Task: estimate the r2SCAN result for the 10 O atoms (those within 4 Å of the defect) at an O vacancy (charge +2; the missing O was bonded to 2 In and 2 Zn; nearest metals In at 2.4 Å, Zn at 2.4 Å, In at 2.4 Å, Zn at 2.5 Å and Zn at 3.2 Å) in a-InGaZnO4 obtained at a quenching rate of 270 K ps⁻¹ (remark: not checked against measurements; a learned potential made the glass; without the cell's charged background, about 0.2 eV higher per unit of positive charge).
Answer: average initial-state O 1s BE shift vs. the same atoms in the defect-free cell 0.19 eV